Simulation summary

| compound | symmetry | system | theory | remark | result |
|---|---|---|---|---|---|
| ZrCl3 | P63/mcm | - | DFT-r2SCAN | - | cohesive energy (E_c) 4.43 eV per atom |
| PtCuGa2 | P-1 | - | DFT-r2SCAN | - | EFG tensor eigenvalue V_zz for Pt -15.5 ×10²¹ V/m²; (V_xx − V_yy)/V_zz at the Pt site 0.67 |
| Sr3InGa | Cmcm, orthorhombic | - | DFT-r2SCAN | - | magnitude of the Ga quadrupole coupling constant 7.44 MHz; Ga NQR frequency ν_NQR (highest line) 3.72 MHz |
| SbN2F5 | Immm | holes | HSE06 + SOC | The holes are so heavy that they may hop rather than move in bands, which the calculation assumes | Seebeck coefficient (1e+18 cm⁻³ doping, 300 K) 825 μV K⁻¹; Seebeck coefficient (1e+19 cm⁻³ doping, 300 K) 626 μV K⁻¹; Seebeck coefficient (1e+20 cm⁻³ doping, 300 K) 428 μV K⁻¹; Seebeck coefficient (1e+21 cm⁻³ doping, 300 K) 227 μV K⁻¹ |
| BaIrZn2 | Cmcm, orthorhombic | - | DFT-r2SCAN | - | magnitude of the Ir quadrupole coupling constant 436 MHz; Ir NQR frequency ν_NQR (highest line) 219 MHz |
| Ca2AuZn3Al4 | P-4m2, tetragonal | - | DFT-r2SCAN | - | EFG tensor eigenvalue V_zz for Au -8.54 ×10²¹ V/m²; (V_xx − V_yy)/V_zz at the Au site 0.00 |
| CoAl(110)/LiGaO2(100) | - | - | r2SCAN+rVV10 | this method failed its lab check | interface separation energy 1.18 J/m2; adhesion work (no more than twice the surface energy of the metal) 1.18 J/m2; contact angle θ 124 deg |
| CuGaSeS | I212121 | - | DFT-r2SCAN | - | polaronic hole mass 0.69 m_0 |